{"formula": "Al4Te2SeS", "sg": "P3m1", "xc": "PBE+D3(BJ)", "mean atomic volume [A^3/atom]": 27}
{"formula": "inverse spinel magnesium orthostannate", "sg": "Imma", "case": "+4.5% shear deformation between [010] and [001]", "xc": "PBE+D3", "conduction-band effective mass [mₑ]": 0.29}
{"formula": "Ag5FCl4", "sg": "I4/mmm", "xc": "DFT-PBEsol", "crystallographic density D_x [g/cm^3]": 5.696, "mean NN distance [Å]": 2.510, "unit-cell edge length a [Å]": 8.863, "c [Å]": 5.197, "mean distance d_avg of the 5 nearest atoms from the Cl site [Å]": 2.650}
{"formula": "Ga6AsSb5", "sg": "P3m1", "xc": "DFT (LDA)", "mean atomic volume [A^3/atom]": 27}
{"formula": "GaAlAsSb", "sg": "R3m", "case": "ε_biax = +3% in the (0001) plane", "xc": "DFT-PBEsol", "mean atomic volume [A^3/atom]": 27}
{"formula": "ZnNi2O4", "sg": "Imma", "case": "uniaxial strain ∥ [100]: -2.25%, transverse dimensions constant", "xc": "DFT-PBE", "DOS near E_F (about ±0.4 eV) [states/eV per atom]": 0.518, "spin polarisation near the Fermi level [%]": 11.47, "maximum local spin moment [Bohr magnetons]": 1.089, "strain energy [meV atom⁻¹]": 4.071, "stress along the uniaxial loading direction (positive for tension) [GPa]": -6.067}
{"formula": "Ba2TiSnO6", "sg": "P4/mmm", "xc": "B3LYP", "calculated smallest direct gap [eV]": 4.686}
{"formula": "YB2 (yttrium diboride)", "sg": "P6/mmm", "case": "in the unit cell of ScB2", "xc": "PET-OMAD-S (machine-learned potential)", "Voigt–Reuss–Hill shear modulus [GPa]": 192.1, "Young's modulus (Voigt–Reuss–Hill average) [GPa]": 466.5, "c11 [GPa]": 472.2, "c12 [GPa]": 100.7, "c13 [GPa]": 215.1, "c33 [GPa]": 457.2}